At the SCAN level, rock-salt LaO shows a density of states within about 0.2 eV of the Fermi energy of 0.480 states/eV per atom and a mean carrier speed at the Fermi energy of 7.364 10⁵ m/s.
At the PET-OMAD-S (machine-learned potential) level, GaAlP2 (F-43m) shows an atomic volume of 20.3 Å3/atom.
According to GGA-PBEsol, hexagonal InGaO3 (P63/mmc) (-1.5% uniaxial strain along [0001]) has an electron effective mass m* of 0.19 mₑ.
According to rev-vdW-DF2, ScGe2SbTe5 (P3m1) (-0.5% biaxial strain in the (0001) plane) (remark: doubtful) has an electron effective mass m* of 0.25 mₑ.